{"formula": "bare (100) face of TiN", "case": "reaction Ru(chd)(CO)3 → C9H7O3Ru* + H* (by C-H scission, on the surface's metal atoms; Ru(chd)(CO)3 = tricarbonyl(1,3-cyclohexadiene)ruthenium) at a full inhibitor layer of butanethiol (bound by BuSH → C4H9S* + ½ H2; 5.6 per nm²), 1.78 nm² cell, gas at 10 Pa", "xc": "transition-state theory on optB88-vdW//r²SCAN+rVV10", "remark": "not checked against measurements; from a constrained structure, not a true saddle; the inhibitors move aside, over an unknown barrier; the reference layer relaxed to a lower form; with estimated vibrations", "log10 of the reaction probability per surface collision at 250 °C": -53.6}
{"formula": "amorphous InGaZnO_x (In/Ga/Zn molar ratio 3/1/1)", "case": "O atom (bonded to 3 In and 1 Zn; 2.80 Å from the defect) at an O vacancy holding two H (charge +2; as one H on metal and a hydroxyl; the missing O was bonded to 3 In; nearest metals In at 1.8 Å, In at 2.5 Å, In at 2.7 Å, Zn at 3.3 Å and In at 3.5 Å)", "xc": "LAK on r²SCAN geometries", "remark": "such values missed their lab check; a learned potential made the glass", "¹⁷O quadrupole coupling C_Q (eQV_zz/h) [MHz]": 2.22}
{"formula": "bixbyite indium oxide", "case": "P interstitial", "xc": "HSE06 + a hydrogenic model with r²SCAN's band mass", "remark": "a lower state may be missing; the host's gap may be too narrow; this method missed its lab check", "E(3+/2+) - E_VBM [eV]": 2.38, "E_CBM - E(3+/2+) [eV]": 0.23, "E(2+/+) - E_VBM [eV]": 2.51, "E_CBM - E(2+/+) [eV]": 0.10, "E(+/0) - E_VBM [eV]": 2.58, "donor ionization energy (+/0) [eV]": 0.03}
{"formula": "a free-standing (111) film of 5 cation layers cut from polar orthorhombic (Pca21) Hf0.5Zr0.5O2", "case": "polar axis c, Hf and Zr in alternate planes, with 2 × (O replaced by 2 F) on each face per 45 Å² cell", "xc": "one-shot HSE06 on r²SCAN+rVV10 orbitals and geometries", "remark": "not checked against measurements; the k-mesh can miss a band edge", "IE (positive polar face) [eV]": 6.75, "ionization energy (IE) at the face with negative polarization charge [eV]": 9.91, "E_vac − E_CBM at the positive polar face [eV]": 2.41, "P− surface electron affinity [eV]": 5.57, "theoretical E_g (counting any surface states) [eV]": 4.35}
{"formula": "sphalerite-structure GaN:(Ca,Ta) with 4.17 at.% Ca and 2.08 at.% Ta relative to all cations", "case": "stress-free, one quasi-random Ga45Ca2TaN48 cell", "xc": "r²SCAN+rVV10", "effective coordination number (ECN) of N": 3.9, "mean bond length around N [Å]": 1.952}
{"formula": "SiCO glass without hydrogen (carbon content 9 at.%, represented by Si₄₂C₁₀O₆₄)", "case": "one Ne atom, at one cell's bottleneck, in a ring of 10 Si, 1 C and 9 O atoms, centred 2.34 Å from the nearest atom of the undisturbed glass, closest contact Ne to O 2.43 Å, at the transition state", "xc": "r²SCAN+rVV10", "remark": "the glass is a bond-switching model", "guest harm. vib. freq. (highest, glass fixed) [cm⁻¹]": 260, "harmonic vibrational frequency of the guest's 2nd highest mode with the glass atoms frozen [cm⁻¹]": 100}
{"formula": "Sc2Ir5SiB2", "sg": "P4/mbm", "case": "r2SCAN structure", "xc": "DFT-r2SCAN", "a-axis ρ₀λ figure of merit in the constant-mean-free-path approximation [×10⁻¹⁶ Ω m²]": 62.8, "ρ₀λ product along c (constant mean free path approximation) [×10⁻¹⁶ Ω m²]": 9.89, "ρλ product (constant mean free path, from the direction-averaged conductivity) [×10⁻¹⁶ Ω m²]": 22.6}
{"formula": "orthorhombic Sr-Pd-Tl compound SrPdTl₂", "sg": "Cmcm", "case": "r2SCAN structure, axes a < c < b", "xc": "r²SCAN + Boltzmann transport with a constant mean free path", "remark": "this method missed its lab check", "apparent Hall density at T = 295 K based on the magnitude of the average R_H [×10²² cm⁻³]": 3.87, "μ_Hall/ℓ (T = 295 K, MFP ℓ in nm) [cm2/V·s]": 1.01}
{"formula": "Pca2₁ Hf₀.₅Zr₀.₅O₂ with 12.5% B on cation sites, compensated by vacancies on 3.12% of O sites", "case": "stress-free, one quasi-random Hf14Zr14B4O62 cell, uniform polarization reversal with oxygen crossing the cation planes, through Pbcm", "xc": "r²SCAN+rVV10", "V_TS per cation [Å3]": 33.01, "theoretical E_g (at the transition state) [eV]": 3.81}
{"formula": "Pca2₁ HfO₂ with 6.25% Pr on cation sites, compensated by vacancies on 1.56% of O sites", "case": "stress-free, one quasi-random Hf30Pr2O63 cell", "xc": "DFT-r2SCAN", "mean static dielectric constant at fixed strain": 22.5, "long-axis (a) static dielectric constant, strain-clamped": 19.9, "static dielectric constant along b at fixed strain": 23.9, "low-frequency dielectric constant along [001], the polar axis, at constant strain": 23.6}
{"formula": "the gas-phase reaction NbOBr3 → NbOBr2 + Br", "xc": "ωB97M-V//PBE0-D3(BJ)", "remark": "not checked against measurements", "BDE_298 [kJ mol⁻¹]": 350.3, "reaction free energy at 298 K and 1 bar [kJ mol⁻¹]": 305, "reaction free energy at 500 K and 1 bar [kJ mol⁻¹]": 275, "reaction free energy at 700 K and 1 bar [kJ mol⁻¹]": 244}
{"formula": "monoclinic silver bismuth sulfide AgBi₆S₉", "sg": "C2/m", "case": "r2SCAN structure, axes b < a < c", "xc": "PBEsol + Boltzmann transport with a constant mean free path", "remark": "the same calculation in r2SCAN missed its lab check; without dispersion, so weakly bound layers or chains may lie too far apart; a component's sign depends on the scattering that is assumed; so anisotropic that a polycrystal's value can lie far from the mean; numerically unsure, as it hardly conducts in one direction", "ordinary Hall effect (OHE) coefficient averaged over orientations at 295 K (weak field, negative for electrons) [×10⁻¹⁰ m³/C]": -109}